Computed values

intermetallic Zr<sub>8</sub>Co<sub>2</sub>Ru (space group C2/m) was studied in DFT-r2SCAN, where its volume equals 19.8 Å³ per atom.

intermetallic SrPt<sub>6</sub>Ga<sub>4</sub> (space group P-6m2) was studied in DFT-r2SCAN, where its volume equals 16.7 Å³ per atom.